Relaxed structures from a DFT study of these cases:
- Sn on Ga's site with added H near the interface of amorphous Al2O3 on β-Ga2O3(-201)
- Sn on Ga's site near the interface of amorphous Al2O3 on β-Ga2O3(-201)

They can include metastable forms and reference structures, such as a clean host or a free molecule. Learned potentials proposed many of the starting structures, and made any amorphous part.

A periodic cell (Al48Ga59HO162Sn, charge +1, net moment 1 μB), relaxed in HSE06:
271
Lattice="10.5862 0 0 0.3246 10.5813 0 0 0 25.3893" pbc="T T T"
Al 0.456 9.922 0.034
Ga 5.968 8.688 0.132
Ga 3.674 6.658 0.214
Ga 7.83 0.145 0.445
Ga 9.876 2.245 0.366
Ga 1.687 4.233 0.45
O 3.376 4.857 0.798
O 5.45 6.942 0.762
O 7.608 9.073 1.025
O 0.99 2.661 1.073
O 0.403 5.516 1.058
O 4.759 9.956 1.103
O 9.59 0.464 1.179
O 3.883 1.91 1.242
O 6.207 4.015 1.154
O 8.401 6.136 1.151
O 6.65 1.437 1.258
O 2.611 7.695 1.274
O 10.492 8.489 1.301
O 1.846 10.424 1.309
O 8.817 3.382 1.409
Ga 6.459 5.888 2.001
Ga 4.344 3.767 2.072
Ga 2.083 1.601 2.23
Ga 1.046 7.188 2.234
Ga 8.7 8.022 2.177
Ga 3.215 9.275 2.159
Ga 5.069 0.798 2.42
Ga 7.275 2.905 2.478
Ga 9.387 4.948 2.463
Ga 10.854 10.11 2.626
O 2.766 3.222 3.135
O 4.944 5.315 3.097
O 7.125 7.361 3.126
O 9.908 6.714 3.245
O 3.324 0.387 3.29
O 5.517 2.526 3.325
O 7.68 4.639 3.348
O 2.087 6.032 3.41
O 4.301 8.186 3.397
O 1.5 8.831 3.393
O 9.265 9.449 3.433
O 0.631 1.081 3.47
O 6.469 10.254 3.49
O 8.335 1.766 3.587
O 10.534 3.932 3.551
Ga 3.797 6.497 3.936
Ga 5.999 8.534 3.991
Ga 7.805 0.102 4.136
Ga 10.017 2.271 4.129
Ga 1.669 4.363 4.051
Ga 3.233 0.516 5.147
Ga 9.794 6.872 5.117
Ga 5.422 2.64 5.183
Ga 7.601 4.76 5.196
Ga 1.421 8.944 5.232
O 4.936 0.953 5.695
O 7.116 3.076 5.738
O 9.303 5.2 5.711
O 0.888 7.271 5.719
O 3.105 9.426 5.725
O 3.708 6.599 5.84
O 2.105 1.719 5.938
O 4.273 3.836 5.922
O 1.533 4.485 5.914
O 6.454 5.953 5.929
O 8.648 8.044 5.927
O 5.901 8.7 5.871
O 7.726 0.25 5.976
O 9.909 2.389 5.978
O 10.837 10.157 5.965
Ga 0.544 1.139 6.944
Ga 2.726 3.251 6.939
Ga 4.899 5.377 6.912
Ga 1.943 6.228 6.934
Ga 7.094 7.482 6.928
Ga 4.144 8.347 6.913
Ga 9.267 9.583 6.948
Ga 6.298 10.477 6.949
Ga 8.152 2.025 6.999
Ga 10.332 4.142 6.97
O 3.162 5.018 7.949
O 5.326 7.121 7.946
O 2.563 7.785 7.91
O 4.754 9.897 7.934
O 9.365 0.774 7.978
O 6.594 1.439 7.977
O 0.966 2.905 7.97
O 8.778 3.57 7.999
O 0.387 5.66 7.977
O 7.498 9.219 7.963
O 1.59 0.084 8.17
O 3.769 2.196 8.181
O 5.941 4.319 8.194
O 8.122 6.421 8.2
O 10.298 8.521 8.183
Ga 3.287 0.508 8.722
Ga 1.412 8.982 8.683
Ga 5.454 2.64 8.751
Ga 7.624 4.757 8.785
Ga 9.818 6.848 8.758
Ga 9.278 0.891 9.829
Ga 0.873 3.021 9.822
Ga 3.081 5.119 9.81
Ga 5.263 7.241 9.805
Ga 7.411 9.343 9.819
O 0.376 1.351 10.394
O 2.561 3.461 10.39
O 4.76 5.579 10.405
O 6.939 7.671 10.421
O 9.097 9.796 10.383
O 4.107 8.488 10.497
O 1.31 9.115 10.537
O 3.182 0.653 10.582
O 8.146 2.09 10.63
O 5.379 2.746 10.617
O 1.913 6.3 10.569
O 9.729 6.965 10.632
O 6.268 10.559 10.573
O 10.317 4.194 10.664
O 7.56 4.871 10.663
Ga 2.544 7.909 11.447
Ga 1.421 0.281 11.606
Ga 6.574 1.494 11.588
Ga 3.605 2.381 11.613
Ga 0.358 5.741 11.617
Ga 10.135 8.745 11.614
Ga 4.706 9.986 11.578
Ga 8.757 3.625 11.655
Ga 5.791 4.512 11.66
Ga 7.981 6.614 11.703
O 0.826 7.503 12.529
O 2.05 1.823 12.626
O 4.225 3.907 12.618
O 2.911 9.631 12.6
O 10.766 10.267 12.601
O 4.783 1.099 12.653
O 7.008 3.248 12.68
O 6.409 6.05 12.702
O 8.62 8.165 12.669
O 7.609 0.439 12.828
O 9.206 5.407 12.781
O 3.597 7.005 12.755
O 5.785 8.948 12.806
O 9.799 2.563 12.896
O 1.353 4.72 12.93
Ga 9.305 0.869 13.375
Ga 0.907 3.007 13.392
Ga 5.272 7.317 13.418
Ga 7.461 9.353 13.409
H 1.137 7.679 13.453
Sn 3.132 5.267 13.684
Al 4.686 1.004 14.426
Al 2.667 9.58 14.387
Al 6.951 3.25 14.45
Al 9.17 5.459 14.594
O 6.274 1.661 14.909
O 1.947 8.07 14.856
O 4.37 9.986 14.911
O 8.555 3.815 15.01
O 1.285 0.217 15.112
O 9.046 0.962 15.216
O 5.75 4.392 15.166
O 3.624 2.15 15.29
O 0.952 2.994 15.29
O 0.198 5.813 15.324
O 7.994 6.601 15.343
O 5.338 7.31 15.301
O 7.247 9.446 15.27
O 2.935 4.74 15.741
O 9.911 8.71 15.745
Al 0.61 7.485 15.764
Al 1.961 1.612 15.891
Al 6.407 5.972 15.877
Al 4.321 3.648 16
Al 7.18 0.648 16.148
Al 5.433 9.02 16.188
Al 9.4 2.66 16.261
Al 1.193 4.537 16.414
Al 8.273 8.252 16.432
Al 10.364 10.396 16.365
O 5.529 0.161 16.985
O 7.74 2.3 16.984
O 10.163 4.059 17.15
O 10.501 1.46 17.156
O 8.589 10.302 17.327
O 6.761 5.188 17.428
O 1.201 7.219 17.424
O 6.638 8.117 17.374
O 3.879 9.148 17.378
O 2.554 1.208 17.556
O 1.042 9.759 17.562
O 4.827 3.503 17.689
O 9.064 7.112 17.737
Al 4.038 0.255 17.923
Al 2.289 8.568 17.853
O 1.956 4.31 18.035
Al 6.878 3.379 18.135
Al 0.985 0.755 18.366
Al 8.033 5.833 18.426
Al 3.531 4.168 18.744
Al 10.519 7.348 18.726
Al 7.712 0.523 18.908
Al 10.202 4.073 18.894
O 8.383 4.189 19.012
O 6.521 1.899 19.164
Al 6.6 8.258 19.153
O 10.541 5.753 19.585
O 2.301 8.115 19.591
O 4.304 0.464 19.673
O 4.116 5.565 19.688
O 7.401 6.768 19.768
O 4.941 8.343 19.774
O 7.515 9.604 19.763
O 9.076 0.685 19.948
O 0.382 2.804 19.86
O 10.306 8.602 19.919
O 1.128 0.243 19.986
O 3.426 2.951 20.047
Al 3.664 7.183 20.194
Al 5.122 2.098 20.309
Al 1.863 3.06 20.829
Al 4.387 9.734 20.817
Al 1.218 9.187 20.872
Al 9.021 9.609 20.923
Al 10.459 1.286 20.967
O 5.787 3.71 20.984
Al 0.254 5.81 21.335
Al 4.992 5.269 21.368
Al 7.934 6.474 21.445
O 1.592 4.652 21.664
O 2.888 9.451 21.789
O 9.186 5.224 21.87
O 4.063 6.844 21.856
O 0.91 7.322 21.948
O 8.636 8.01 21.922
O 10.567 10.223 21.935
O 5.367 1.463 21.98
O 1.502 1.84 21.988
O 6.361 6.22 22.119
O 5.503 9.322 22.11
O 9.439 2.195 22.268
O 8.117 10.522 22.357
Al 6.128 0.065 22.771
Al 5.576 3.118 22.785
O 4.238 4.372 22.761
Al 8.849 3.721 22.934
Al 5.463 7.645 22.859
Al 2.602 4.75 23.164
Al 9.223 0.646 23.267
O 7.157 3.684 23.508
Al 3.096 9.418 23.58
Al 1.711 1.721 23.705
Al 0.978 7.375 23.698
Al 8.616 8.295 23.679
O 6.91 7.972 23.987
O 3.034 0.538 24.114
O 2.025 3.411 24.154
O 2.175 6.137 24.187
O 9.867 7.037 24.208
O 4.25 8.16 24.2
O 1.511 8.95 24.248
O 0.215 1.018 24.369
O 5.252 2.399 24.418
O 9.731 4.148 24.413
O 9.408 9.717 24.414
O 6.174 10.49 24.514
O 8.248 1.657 24.686
Al 4.472 0.958 25.162
Al 6.798 2.858 25.162
Al 9.592 5.663 25.287

A periodic cell (Al48Ga59HO162Sn, charge +1, net moment 1 μB), relaxed in HSE06:
271
Lattice="10.5862 0 0 0.3246 10.5813 0 0 0 25.3893" pbc="T T T"
Al 0.443 9.941 0.026
Ga 5.947 8.693 0.119
Ga 3.656 6.663 0.207
Ga 9.858 2.262 0.348
Ga 7.816 0.15 0.43
Ga 1.67 4.243 0.427
O 3.354 4.864 0.815
O 5.426 6.949 0.77
O 7.584 9.084 1.031
O 0.972 2.678 1.074
O 0.38 5.521 1.065
O 4.744 9.958 1.106
O 9.573 0.473 1.181
O 3.865 1.915 1.235
O 6.188 4.018 1.155
O 8.374 6.135 1.159
O 6.63 1.437 1.262
O 2.595 7.693 1.283
O 10.471 8.495 1.309
O 1.828 10.431 1.314
O 8.802 3.385 1.42
Ga 6.436 5.89 1.998
Ga 4.321 3.767 2.07
Ga 3.196 9.28 2.149
Ga 2.059 1.607 2.221
Ga 1.022 7.188 2.23
Ga 8.675 8.028 2.171
Ga 5.05 0.798 2.405
Ga 7.251 2.905 2.47
Ga 9.363 4.949 2.466
Ga 10.829 10.112 2.62
O 4.922 5.315 3.109
O 7.102 7.364 3.135
O 2.748 3.215 3.153
O 9.88 6.716 3.25
O 3.299 0.39 3.289
O 5.489 2.529 3.326
O 7.653 4.639 3.351
O 2.054 6.037 3.426
O 4.268 8.193 3.413
O 1.47 8.832 3.399
O 9.241 9.451 3.442
O 0.609 1.082 3.476
O 6.434 10.262 3.505
O 8.303 1.774 3.599
O 10.504 3.938 3.569
Ga 3.768 6.499 3.932
Ga 5.971 8.539 3.986
Ga 7.778 0.105 4.13
Ga 9.991 2.27 4.125
Ga 1.644 4.361 4.05
Ga 3.19 0.516 5.137
Ga 9.754 6.875 5.112
Ga 5.375 2.645 5.176
Ga 7.558 4.765 5.191
Ga 1.379 8.946 5.23
O 4.884 0.962 5.711
O 7.065 3.086 5.75
O 9.256 5.21 5.726
O 0.841 7.279 5.741
O 3.058 9.433 5.746
O 4.226 3.832 5.941
O 1.493 4.484 5.923
O 6.41 5.952 5.942
O 3.662 6.6 5.85
O 8.612 8.044 5.941
O 5.859 8.703 5.877
O 7.685 0.252 5.975
O 2.065 1.707 5.961
O 9.87 2.388 5.981
O 10.798 10.156 5.976
Ga 2.678 3.248 6.949
Ga 4.848 5.381 6.916
Ga 1.9 6.227 6.936
Ga 7.048 7.488 6.924
Ga 4.097 8.345 6.914
Ga 9.228 9.586 6.949
Ga 6.254 10.475 6.94
Ga 0.501 1.132 6.953
Ga 8.108 2.022 6.985
Ga 10.29 4.14 6.962
O 2.524 7.774 7.944
O 9.315 0.776 7.98
O 6.55 1.435 7.979
O 0.916 2.902 7.978
O 8.736 3.567 8.001
O 3.102 5.024 7.976
O 0.347 5.655 7.996
O 5.273 7.123 7.955
O 7.456 9.225 7.963
O 4.716 9.886 7.954
O 1.535 0.073 8.205
O 3.711 2.198 8.208
O 5.881 4.323 8.201
O 8.07 6.429 8.203
O 10.258 8.534 8.207
Ga 3.241 0.5 8.719
Ga 5.408 2.636 8.741
Ga 9.768 6.854 8.738
Ga 1.376 8.967 8.723
Ga 7.571 4.758 8.754
Ga 9.202 0.903 9.824
Ga 0.804 3.027 9.822
Ga 3 5.139 9.834
Ga 5.178 7.248 9.808
Ga 7.351 9.357 9.811
O 0.305 1.352 10.393
O 2.481 3.479 10.415
O 4.68 5.59 10.425
O 6.862 7.686 10.404
O 9.031 9.81 10.398
O 3.129 0.628 10.589
O 8.053 2.097 10.616
O 5.316 2.748 10.611
O 7.485 4.877 10.633
O 9.672 6.986 10.62
O 4.021 8.441 10.588
O 1.257 9.084 10.594
O 6.199 10.557 10.583
O 10.266 4.213 10.675
O 1.858 6.303 10.702
Ga 1.354 0.271 11.592
Ga 6.497 1.503 11.603
Ga 3.55 2.361 11.582
Ga 8.668 3.638 11.624
Ga 5.74 4.509 11.637
Ga 0.259 5.778 11.625
Ga 2.466 7.895 11.606
Ga 10.081 8.741 11.609
Ga 4.662 9.969 11.589
Ga 7.891 6.636 11.655
O 1.99 1.818 12.589
O 4.172 3.893 12.589
O 2.872 9.623 12.629
O 10.707 10.273 12.611
O 4.738 1.133 12.668
O 6.933 3.282 12.71
O 9.093 5.418 12.721
O 6.346 6.046 12.684
O 0.686 7.558 12.74
O 8.547 8.159 12.66
O 7.516 0.443 12.834
O 9.697 2.562 12.815
O 5.721 8.918 12.814
O 3.508 6.954 12.932
O 1.226 4.75 13.051
Ga 9.216 0.882 13.338
Ga 0.803 2.951 13.353
Ga 7.395 9.348 13.418
Ga 5.241 7.287 13.462
Sn 3.118 5.151 13.737
H 0.572 5.499 14.21
Al 2.787 9.699 14.396
Al 4.67 1.143 14.456
Al 6.897 3.35 14.503
Al 8.96 5.522 14.514
Al 0.491 7.789 14.517
O 10.668 6.044 14.904
O 4.441 10.102 14.9
O 6.261 1.752 14.988
O 8.531 3.881 15.01
O 1.286 0.199 15.113
O 2.112 8.223 15.136
O 9.051 0.965 15.172
O 0.709 2.837 15.171
O 3.535 2.255 15.297
O 5.705 4.495 15.264
O 5.304 7.333 15.322
O 7.237 9.467 15.264
O 7.956 6.677 15.359
O 9.928 8.783 15.406
O 2.845 4.811 15.929
Al 1.829 1.656 15.952
Al 7.275 0.68 16.122
Al 4.269 3.714 16.092
Al 6.42 6.108 16.098
Al 9.635 2.755 16.169
Al 5.515 9.04 16.161
Al 10.44 10.379 16.204
Al 8.409 8.302 16.454
Al 1.401 5.142 16.938
O 5.607 0.114 17.039
O 7.976 2.286 17.004
Al 2.273 8.373 16.955
O 0.08 1.398 17.104
O 10.404 4.239 17.093
O 3.894 9.073 17.233
O 8.668 10.209 17.248
O 1.393 6.878 17.337
O 6.673 7.993 17.331
O 2.573 1.069 17.522
O 6.983 5.154 17.499
O 0.99 9.515 17.451
O 4.727 3.544 17.737
O 9.271 7.227 17.707
Al 4.061 0.156 17.912
Al 7.225 3.388 18.204
Al 1.042 0.484 18.303
O 1.918 4.368 18.443
Al 8.339 5.88 18.451
Al 0.276 7.487 18.735
Al 7.739 0.474 18.859
Al 10.479 4.104 18.89
Al 3.589 4.162 18.9
O 8.649 4.185 19.004
O 6.614 1.931 19.129
Al 6.59 8.193 19.133
O 4.358 0.452 19.646
O 10.545 5.836 19.574
O 2.06 7.91 19.628
O 4.175 5.599 19.715
O 7.486 6.751 19.735
O 4.886 8.335 19.714
O 7.496 9.575 19.705
O 9.075 0.662 19.921
O 0.407 2.777 19.913
O 10.265 8.63 19.94
O 1.129 0.173 19.958
O 3.485 2.916 20.146
Al 3.561 7.194 20.172
Al 5.194 2.104 20.282
Al 4.401 9.728 20.789
Al 10.471 1.267 20.93
Al 1.886 3.038 20.854
Al 1.203 9.124 20.865
Al 9.022 9.596 20.905
O 5.83 3.737 20.977
Al 0.266 5.832 21.32
Al 5.018 5.31 21.359
Al 7.963 6.484 21.429
O 1.603 4.657 21.663
O 4.059 6.874 21.843
O 2.898 9.429 21.756
O 9.203 5.233 21.877
O 8.629 8.021 21.933
O 10.571 10.237 21.938
O 5.411 1.48 21.961
O 1.517 1.801 21.989
O 0.877 7.327 22.002
O 6.378 6.26 22.09
O 5.516 9.329 22.084
O 9.443 2.195 22.26
O 8.118 10.52 22.342
Al 6.134 0.072 22.758
Al 5.589 3.138 22.763
O 4.262 4.405 22.758
Al 5.456 7.66 22.839
Al 8.86 3.724 22.919
Al 9.232 0.643 23.237
Al 2.618 4.764 23.152
O 7.165 3.702 23.508
Al 3.082 9.416 23.553
Al 1.707 1.72 23.701
Al 0.957 7.374 23.734
Al 8.603 8.301 23.68
O 6.894 7.979 23.991
O 3.027 0.533 24.107
O 2.034 3.416 24.142
O 2.172 6.134 24.207
O 9.844 7.043 24.241
O 4.245 8.174 24.197
O 1.506 8.955 24.258
O 0.208 1.028 24.377
O 5.245 2.413 24.401
O 9.726 4.137 24.425
O 9.395 9.727 24.415
O 6.164 10.5 24.505
O 8.233 1.667 24.688
Al 4.463 0.972 25.142
Al 6.79 2.87 25.146
Al 9.565 5.658 25.293

A periodic cell (Al48Ga59HO162Sn), relaxed in HSE06:
271
Lattice="10.5862 0 0 0.3246 10.5813 0 0 0 25.3893" pbc="T T T"
Al 0.471 9.964 0.008
Ga 5.954 8.7 0.1
Ga 3.662 6.659 0.188
Ga 9.879 2.287 0.314
Ga 7.848 0.153 0.437
Ga 1.685 4.24 0.402
O 3.364 4.862 0.812
O 5.433 6.951 0.76
O 7.593 9.089 1.019
O 0.975 2.694 1.083
O 0.391 5.521 1.058
O 4.743 9.949 1.098
O 9.604 0.484 1.165
O 3.867 1.909 1.222
O 6.194 4.015 1.15
O 8.38 6.134 1.154
O 6.642 1.433 1.258
O 2.605 7.686 1.28
O 10.479 8.496 1.311
O 1.843 10.431 1.306
O 8.813 3.382 1.421
Ga 6.44 5.893 1.988
Ga 4.328 3.766 2.064
Ga 3.204 9.275 2.143
Ga 2.065 1.608 2.206
Ga 1.028 7.184 2.221
Ga 8.683 8.028 2.162
Ga 5.056 0.794 2.385
Ga 7.259 2.905 2.463
Ga 9.37 4.945 2.463
Ga 10.838 10.109 2.608
O 4.928 5.317 3.104
O 7.107 7.368 3.127
O 2.759 3.211 3.152
O 9.883 6.715 3.247
O 3.306 0.391 3.281
O 5.493 2.528 3.316
O 7.656 4.641 3.346
O 2.059 6.035 3.422
O 4.274 8.191 3.41
O 1.478 8.833 3.395
O 9.245 9.457 3.432
O 0.617 1.078 3.47
O 6.439 10.263 3.496
O 8.309 1.772 3.593
O 10.51 3.937 3.57
Ga 3.773 6.498 3.929
Ga 1.652 4.358 4.045
Ga 5.976 8.541 3.982
Ga 7.78 0.106 4.129
Ga 9.998 2.266 4.118
Ga 3.189 0.522 5.129
Ga 9.754 6.879 5.11
Ga 5.372 2.648 5.167
Ga 7.554 4.768 5.186
Ga 1.38 8.951 5.227
O 4.885 0.965 5.702
O 7.064 3.086 5.737
O 9.254 5.212 5.718
O 0.842 7.281 5.732
O 3.059 9.438 5.737
O 3.662 6.603 5.845
O 4.223 3.836 5.932
O 1.492 4.486 5.917
O 6.408 5.958 5.936
O 8.612 8.049 5.938
O 5.861 8.71 5.872
O 7.685 0.256 5.973
O 2.065 1.711 5.956
O 9.869 2.387 5.974
O 10.796 10.16 5.973
Ga 4.844 5.384 6.916
Ga 1.898 6.231 6.935
Ga 7.046 7.492 6.926
Ga 4.095 8.353 6.911
Ga 6.25 10.482 6.941
Ga 0.501 1.135 6.955
Ga 8.105 2.027 6.982
Ga 2.677 3.253 6.95
Ga 10.287 4.141 6.956
Ga 9.229 9.59 6.955
O 5.271 7.134 7.947
O 2.521 7.783 7.933
O 9.312 0.781 7.981
O 6.545 1.443 7.974
O 0.911 2.902 7.971
O 8.727 3.574 7.988
O 3.098 5.027 7.972
O 0.341 5.66 7.981
O 7.454 9.233 7.963
O 4.711 9.895 7.953
O 1.537 0.073 8.202
O 3.712 2.197 8.2
O 5.881 4.32 8.183
O 8.071 6.431 8.197
O 10.262 8.534 8.204
Ga 3.237 0.507 8.734
Ga 5.404 2.642 8.749
Ga 9.769 6.855 8.743
Ga 1.379 8.968 8.738
Ga 7.564 4.762 8.756
Ga 9.198 0.911 9.829
Ga 0.791 3.032 9.82
Ga 2.99 5.149 9.842
Ga 5.164 7.265 9.805
Ga 7.343 9.371 9.816
O 0.302 1.356 10.392
O 2.471 3.481 10.396
O 4.68 5.598 10.391
O 6.853 7.696 10.392
O 9.028 9.815 10.392
O 3.119 0.643 10.602
O 8.044 2.104 10.613
O 5.309 2.756 10.613
O 10.234 4.22 10.635
O 7.46 4.883 10.625
O 9.667 6.989 10.619
O 4.009 8.452 10.591
O 1.258 9.096 10.6
O 6.188 10.571 10.583
O 1.831 6.327 10.655
Ga 1.351 0.283 11.609
Ga 6.485 1.52 11.608
Ga 3.535 2.407 11.613
Ga 8.653 3.652 11.622
Ga 0.261 5.765 11.614
Ga 7.877 6.642 11.647
Ga 2.461 7.876 11.63
Ga 10.082 8.747 11.609
Ga 4.646 9.986 11.594
Ga 5.705 4.531 11.653
O 1.976 1.837 12.608
O 4.134 3.954 12.566
O 8.536 8.172 12.645
O 2.864 9.621 12.646
O 10.696 10.288 12.61
O 4.727 1.157 12.679
O 6.934 3.293 12.716
O 9.054 5.417 12.697
O 6.329 6.067 12.675
O 0.687 7.584 12.732
O 7.508 0.452 12.829
O 9.69 2.575 12.815
O 5.707 8.931 12.805
O 3.491 6.884 12.906
O 1.189 4.762 12.997
Ga 9.207 0.897 13.342
Ga 0.789 2.991 13.371
Ga 5.191 7.299 13.427
Ga 7.384 9.354 13.413
Sn 3.094 5.118 13.89
H 0.553 5.519 14.218
Al 2.775 9.695 14.416
Al 4.671 1.152 14.467
Al 6.94 3.353 14.51
Al 8.945 5.553 14.487
Al 0.477 7.79 14.511
O 10.617 6.079 14.867
O 4.431 10.111 14.895
O 6.262 1.77 14.989
O 8.569 3.909 15.031
O 1.291 0.214 15.125
O 9.05 0.982 15.175
O 0.726 2.868 15.201
O 2.092 8.218 15.159
O 5.742 4.492 15.256
O 7.936 6.726 15.303
O 5.281 7.361 15.292
O 7.229 9.496 15.255
O 3.574 2.271 15.357
O 9.917 8.801 15.393
Al 1.841 1.673 15.965
Al 6.406 6.14 16.028
Al 7.266 0.707 16.144
Al 9.646 2.761 16.216
Al 4.442 3.633 16.204
Al 5.502 9.061 16.151
Al 10.433 10.382 16.197
Al 8.385 8.329 16.434
O 5.571 0.138 17.015
O 7.944 2.317 16.994
O 3.135 4.544 16.955
Al 2.26 8.329 16.981
O 0.062 1.371 17.111
O 3.871 9.069 17.228
O 10.506 4.156 17.265
O 6.664 8.058 17.319
O 8.66 10.223 17.252
Al 1.499 5.037 17.421
O 6.941 5.256 17.437
O 1.403 6.809 17.404
O 2.556 1.076 17.541
O 0.971 9.478 17.454
O 9.235 7.241 17.686
O 5.146 3.382 17.815
Al 4.044 0.146 17.92
Al 7.008 3.358 18.168
Al 1.022 0.453 18.309
Al 8.248 5.913 18.428
Al 3.702 4.16 18.748
Al 10.796 7.48 18.721
Al 7.775 0.453 18.897
Al 10.2 4.062 19.027
O 8.444 4.199 19
O 1.88 4.401 19.034
Al 6.577 8.215 19.122
O 6.673 1.842 19.198
O 4.362 0.412 19.644
O 4.294 5.582 19.64
O 10.384 5.845 19.587
O 2.07 7.864 19.639
O 7.449 6.775 19.741
O 4.876 8.328 19.693
O 7.516 9.555 19.723
O 9.122 0.606 19.945
O 0.268 2.725 19.898
O 10.274 8.614 19.949
O 1.159 0.128 19.956
O 3.574 2.897 20.023
Al 3.59 7.139 20.122
Al 5.213 2.073 20.27
Al 1.882 3.206 20.581
Al 4.386 9.7 20.782
Al 10.529 1.258 20.944
Al 1.221 9.086 20.871
Al 9.042 9.581 20.913
O 5.875 3.709 20.989
Al 5.043 5.275 21.323
Al 0.251 5.865 21.318
Al 7.958 6.474 21.418
O 1.56 4.7 21.67
O 4.068 6.841 21.802
O 2.899 9.415 21.766
O 1.569 1.935 21.855
O 9.195 5.223 21.886
O 8.647 7.999 21.932
O 5.413 1.458 21.964
O 0.868 7.36 22.006
O 10.608 10.233 21.959
O 6.385 6.235 22.099
O 5.52 9.302 22.065
O 9.45 2.182 22.273
O 8.13 10.485 22.359
Al 6.135 0.047 22.742
Al 5.594 3.124 22.748
O 4.256 4.385 22.721
Al 5.455 7.636 22.818
Al 8.863 3.713 22.917
Al 2.608 4.748 23.109
Al 9.247 0.634 23.231
O 7.171 3.691 23.515
Al 3.09 9.415 23.548
Al 1.716 1.75 23.568
Al 0.969 7.372 23.738
Al 8.613 8.304 23.672
O 6.902 7.981 23.979
O 3.02 0.546 24.058
O 2.038 3.412 24.127
O 2.183 6.122 24.196
O 9.854 7.038 24.241
O 4.247 8.157 24.179
O 0.242 1.045 24.339
O 1.525 8.948 24.27
O 5.242 2.419 24.398
O 9.731 4.122 24.433
O 9.42 9.724 24.418
O 6.138 10.494 24.487
O 8.242 1.659 24.688
Al 4.444 0.981 25.109
Al 6.79 2.861 25.139
Al 9.574 5.654 25.29
